C on Si's site with added F near the interface of nitrided SiO2 on the polar faces of 4H-SiC (5.8 Å into the 4H-SiC from interface 1, the Si face, (0001), of 4H-SiC against nitrided SiO2) was studied in TASK (remark: one site in one model; a metastable level in HSE06; the same calculation in HSE06 missed its lab check), where its transition level above valence band of 4H-SiC (+1/0) equals 1.83 eV and its transition level above valence band of 4H-SiC (0/-1) equals 1.33 eV.